| compound | case | theory | remark | result |
|---|---|---|---|---|
| AlH2Cl* → AlHCl* + H* on Ru(0001) | - | optB88-vdW//rev-vdW-DF2 | this method puts whole depositions too far uphill | ΔE_rxn (species adsorbed separately) -0.03 eV |
| amorphous TiO2 with 4.1 OH/nm² | reaction O-H* + Ru(C6H6)(chd) → O-Ru(C6H6)(chd·H)* (Ru(C6H6)(chd) = (benzene)(1,3-cyclohexadiene)ruthenium), surface cell area 1.46 nm² | optB88-vdW//r2SCAN+rVV10 | not checked against measurements; one patch of a glass that a learned potential made | reaction energy to the adsorbed products, relative to the separated reactants -1.66 eV |
| the reaction CH3CCH* → CH3CC* + H* on Ir(111) | - | r2SCAN+rVV10//rev-vdW-DF2 | not checked against measurements | ΔE_rxn (species adsorbed separately) 0.39 eV |
| clean TiN(100) surface | reaction Mo(NMe2)4 → Mo(NMe2)3* + NMe2* (Mo(NMe2)4 = tetrakis(dimethylamido)molybdenum), surface cell area 1.16 nm² | RPBE//r2SCAN+rVV10 | not checked against measurements | reaction energy to the adsorbed products, relative to the separated reactants 0.61 eV |
| amorphous SiO2 with 4.1 OH/nm² | reaction [C6H5O3P]H* + MoCl5 → [C6H5O3P]MoCl4* + HCl at a full inhibitor layer of phenylphosphonic acid (bound by PhPO3H2 + OH* → PC6H6O3* + H2O; 3.4 per nm²), surface cell area 1.45 nm² | rev-vdW-DF2//r2SCAN+rVV10 | not checked against measurements; a chelated product may be lower; one patch of a glass that a learned potential made; the slab has a lower form | ΔE, separated reactants → separated products 0.85 eV |
| decomposition of adsorbed Si2H6 to adsorbed SiH3SiH2 and adsorbed H on silicon-terminated TiSi(210) (indexed with b < c < a) | - | r2SCAN+rVV10//rev-vdW-DF2 | not checked against measurements; an adsorbate has partly split | ΔE_rxn (species adsorbed separately) -0.36 eV |
| transfer of one chlorine atom from adsorbed MoO2(NH2)Cl to the Mo/N-terminated β-Mo2N(001) surface to leave adsorbed MoO2(NH2) | - | optB88-vdW//rev-vdW-DF2 | this method puts whole depositions too far uphill | ΔE_rxn (species adsorbed separately) 0.44 eV |
| bare C54-TiSi2(001) | reaction MoOF4 → MoOF3* + F*, 1.57 nm² cell | optB88-vdW//r2SCAN+rVV10 | not checked against measurements; its electronic state is in doubt; other bonds change too; the slab has a lower form | reaction energy to the adsorbed products, relative to the separated reactants -5.36 eV |
| dissociation of adsorbed CH2CC into adsorbed CHCC and H on the Al/Rh-terminated RhAl(110) surface | - | optB88-vdW//rev-vdW-DF2 | not checked against measurements | ΔE_rxn (species adsorbed separately) 0.37 eV |
| amorphous MoO3 with an OH density of 4.1 nm⁻², as a model of native Mo oxide | reaction [C2H3O2]* + Ru(tmm)(CO)3 → [C2H3O2]Ru(tmm)(CO)2* + CO (Ru(tmm)(CO)3 = tricarbonyl(trimethylenemethane)ruthenium) at a full inhibitor layer of acetic acid (bound by AcOH + OH* → C2H3O2* + H2O; 4.1 per nm²), surface cell area 1.46 nm² | rev-vdW-DF2//r2SCAN+rVV10 | not checked against measurements; a structure isn't fully relaxed; one patch of a glass that a learned potential made; the reference layer relaxed to a lower form | reaction energy to the adsorbed products, relative to the separated reactants 0.82 eV; ΔE, separated reactants → separated products 1.00 eV |
| splitting of CCHCHCCHCC* into co-products CCHCHC* and CHCC* on the (110) face of molybdenum | - | RPBE//rev-vdW-DF2 | not checked against measurements | ΔE_rxn (species adsorbed separately) -0.13 eV |
| otherwise hydrogen-terminated 4H-SiC(0001) surface with steps one bilayer high | reaction CH3* + H* → CH4(g) (recombinative desorption) at two neighbouring atoms of a step's edge (C-CH3 and C-H), 2.62 nm² supercell | ωB97M-V//r2SCAN+rVV10 | not checked against measurements; its electronic state is in doubt | reaction energy to the adsorbed products, before desorption 3.29 eV; product desorption energy 0.17 eV |